Calculated properties

We ran MACE-MPA-0 (machine-learned potential) on trigonal CdZn₅S₅Se (P3m1) (+2% biaxial strain in the (11-20) plane) and found that its atomic volume is 22.3 A^3/atom.